DFT results

a-SiO2 slab with 4.1 surface OH per nm², reaction O-H* + MoCl5 → O-MoCl4* + HCl at a full inhibitor layer of tris(dimethylamino)(methyl)silane (bound by SiMe(NMe2)3 + H* → SiC5H15N2* + C2H7N; 1.4 per nm²), less one molecule per cell,, simulation cell cross-section 1.45 nm²
functional: r2SCAN+rVV10
remark: not checked against measurements; one patch of a glass that a learned potential made; the slab has a lower form
ETS relative to the separated reactants: -0.50 eV
ETS − EIS, with the adsorbed state as initial state (IS): 0.82 eV
shift of the transition-state energy by the inhibitor, inhibited less uninhibited surface, each at its best site: -0.09 eV
reaction energy before product desorption, relative to the separated reactants: -0.67 eV
overall reaction energy, separated reactants to separated products: -0.31 eV